tetragonal Ti2Au2AlTl (space group P-4m2) was studied in r²SCAN+D3(BJ)-ATM, where its formation energy referenced to the F-43m phases of TiAuAl and TiAuTl equals -5.352 meV per atom.
Within MS-PBEl, a neutral As vacancy (site 3 of 7) in InGa4Al2As7 (space group R3m) (42-atom cell) (remark: doubtful: the moment doesn't fit the electron count, so bands are partly filled on this k-mesh) is found to have a net μ_spin per cell of 0.875 μ_B and a largest atomic spin magnetic moment of 0.056 μ_B.
An atomically thin sheet of triclinic PdSeICl (space group P-1) (layer count 2) was studied in r²SCAN+rVV10 (remark: doubtful: the cells may differ in a second way, such as a distortion that only some of them made, so their differences needn't come from the stated change), where its thickness d from the bottommost to the topmost atom equals 15.78 Å and its mean layer spacing equals 8.824 Å.
orthorhombic Ir3Rh3Al2 (space group Pmmm) was studied in PET-OMAD-S (machine-learned potential), where its volume equals 14 Å³/atom.
cubic V4GaSe8(001) surface (slab thickness = 15.1 Å) was studied in DFT (PBEsol), where its work function Φ equals 5.1 eV.
Within r2SCAN meta-GGA, a neutral Zr vacancy (3-fold site) in Zr5S2 (space group P-1) (28-atom cell) is found to have an electronic density of states near the Fermi level (within about 0.4 eV) of 0.700 states/eV per atom.
orthorhombic CdHg4SeTe4(100) surface (space group Imm2) (slab thickness = 9.1 Å) was studied in mBEEF, where its CBM depth below vacuum equals 4.7 eV.
Within HSE06 hybrid DFT, hexagonal SrCaPt6Ga4 (space group P6/mmm) is found to have a bulk modulus B of 142 GPa.
Within DFT-LDA, tetragonal CdSe(001) surface (space group P42/mnm) (slab thickness = 6.5 Å) is found to have a CBM depth below vacuum of 4.3 eV. As measured, CdSe (P63mc) has an electron affinity of 4.95 eV (approximate value).
Within r²SCAN+D3(BJ), monoclinic VTe2 (space group C2/m) is found to have an electronic density of states near the Fermi level (within about 0.2 eV) of 0.562 states/eV per atom, a spin polarization ratio near the Fermi energy of 55.78 % and a largest atomic spin magnetic moment of 1.851 μ_B.
Within r2SCAN meta-GGA, vacancy-ordered double perovskite Rb2TiCl6 (space group Fm-3m) is found to have an arithmetic mean of the Voigt and Reuss shear moduli of 8.43 GPa, a Young's modulus (Voigt–Reuss–Hill average) of 21.42 GPa, a C11 of 23.32 GPa, a C12 of 11.67 GPa, a C44 of 10.81 GPa and a ν (Hill average) of 0.270.
Within r2SCAN meta-GGA, neutral carbon in an interstitial position (C_i) in tetragonal Ca2RhPt3Ga4 (space group P-4m2) (30-atom supercell) is found to have an electronic density of states near the Fermi level (within about 0.4 eV) of 0.437 states/eV per atom.
Within HSE06 hybrid DFT, a substitutional lutetium impurity at the iridium site (Lu_Ir) in trigonal IrGe4 (space group P3121) (substituted fraction x = 1/6) is found to have a ΔE_sub of 2.6 eV.
Within HISS+SOC, a (001)-cut slab of BiAlO3 (thickness t ≈ 10 Å (ordered-cell indices), Ga substitution at the outermost Bi sites) is found to have a CBM depth below vacuum of 2.8 eV.
CoPtNiSi3 (space group R3m) was studied in r2SCAN meta-GGA, where its electronic density of states near the Fermi level (within about 0.4 eV) equals 0.451 states/eV per atom.
Within AK13, a neutral antimony vacancy (V_Sb) in monoclinic GaAlNSb (space group Cc) (40-atom supercell) is found to have a net μ_spin per cell of 1 μ_B and a largest atomic spin magnetic moment of 0.204 μ_B.
A substitutional iron impurity at the cobalt site (Fe_Co) (site 5 of 5) in hexagonal RuIr2Co9 (space group P-6m2) (with 11.1% iron) was studied in r2SCAN meta-GGA, where its electronic density of states near the Fermi level (within about 0.4 eV) equals 0.952 states/eV per atom, its spin polarization ratio near the Fermi energy equals -38.88 %, its net μ_spin per cell equals 17.5 μ_B and its largest atomic spin magnetic moment equals 2.448 μ_B.
A substitutional aluminum impurity at the mercury site (Al_Hg) in tetragonal K2HgSiTe4 (space group I-42m) (substituted fraction x = 1/4) was studied in r2SCAN meta-GGA, where its ΔE_sub equals -0.3 eV.
Within DFT-LDA, a substitutional gallium impurity at the zinc site (Ga_Zn) (next to 1 S and 3 Se) in monoclinic MgZnSSe (space group Pm) (with 12.5% gallium) (remark: doubtful: the moment doesn't fit the electron count, so bands are partly filled on this k-mesh) is found to have a net μ_spin per cell of 0.823 μ_B and a largest atomic spin magnetic moment of 0.166 μ_B.
Within DFT (PBEsol), orthorhombic LaZr2Sn(001) surface (space group Cmcm) (slab thickness = 8.8 Å) is found to have an electronic density of states near the Fermi level (within about 0.2 eV) of 1.395 states/eV per atom.
Within r2SCAN meta-GGA, a neutral gold vacancy (V_Au) (12-fold site) in triclinic SrAu3Sn2 (space group P-1) (24-atom supercell, referenced to the pure elements) is found to have an E_f of 0.3 eV.
A neutral hafnium vacancy (V_Hf) (17-fold site) in monoclinic Hf3Cu6Ga5 (space group C2/m) (28-atom supercell, referenced to the pure elements) was studied in PET-MAD-S 1.6 (machine-learned potential), where its E_f equals 2.9 eV.
Co substituting for Pt in HfZr2Pt4Sb4 (space group Fmm2) (1 in 12) was studied in r²SCAN+rVV10 (remark: doubtful), where its net μ_spin per cell equals 0.300 μ_B and its largest atomic spin magnetic moment equals 0.228 μ_B.
Within DFT-LDA, the (100) surface of HfGeO4 (space group P-421m) (9.2 Å film) is found to have a CBM depth below vacuum of 4.6 eV.
tetragonal ScMnFeB2 (space group I-4m2) was studied in AM05 (remark: doubtful: it includes the strain energy of another functional's geometry), where its ΔEf equals -0.5 eV/atom.
A (11-20) film of RhCo3Pt (about 8 Å thick, with Ir for the outermost Rh) was studied in HISS, where its theoretical E_gap equals 0.0 eV.
tetragonal BaPbCl4 (space group P4/mmm) was studied in DFT (PBEsol), where its volume equals 30 Å³/atom.
Within AM05, a substitutional gallium impurity at the germanium site (Ga_Ge) in tetragonal BaAl2Ge2 (space group I4/mmm) (substituted fraction x = 1/10) (remark: doubtful: it includes the strain energy of another functional's geometry) is found to have a ΔE_sub of 0.2 eV.
Within MACE-MPA-0 (machine-learned potential), tetragonal AuAlS2 (space group P42/m) is found to have an arithmetic mean of the Voigt and Reuss shear moduli of 6.48 GPa, a Young's modulus (Voigt–Reuss–Hill average) of 15.20 GPa, a C11 of 13.96 GPa, a C12 of -4.29 GPa, a C13 of 4.77 GPa and a C33 of 57.82 GPa.
Within HSE06 hybrid DFT, a (100)-cut slab of Pd4Au4Bi (thickness ≈ 9 Å, indices referred to the ordered cell) is found to have a theoretical E_gap of 0.0 eV.
Within DFT (PBEsol), a substitutional tin impurity at the gallium site (Sn_Ga) (site 1 of 2) in tetragonal HfTiFe2Ir2Ga2 (space group P-4m2) (substituted fraction x = 1/8) (remark: doubtful: the moment doesn't fit the electron count, so bands are partly filled on this k-mesh) is found to have an electronic density of states near the Fermi level (within about 0.4 eV) of 0.537 states/eV per atom, a spin polarization ratio near the Fermi energy of 11.71 %, a net μ_spin per cell of 0.647 μ_B and a largest atomic spin magnetic moment of 0.113 μ_B.
rhombohedral MgLa3Zn4(10-10) surface (space group R-3m) (slab thickness = 7.3 Å) was studied in HSE06 hybrid DFT, where its work function Φ equals 3.0 eV.